Calculated properties

1. CaCd3O2S2 (Pmm2, no. 25): DFT-PBEsol (remark: doubtful: the cell and its end members may not have kept one structure) energy of mixing from Ca2OS and Cd2OS in the Pmmn structure -42.23 meV/atom
2. CaCdOS (Pmm2, no. 25): MACE-MPA-0 (machine-learned potential) (remark: doubtful: the cell and its end members may not have kept one structure) energy of mixing from Ca2OS and Cd2OS in the Pmmn structure -22.52 meV/atom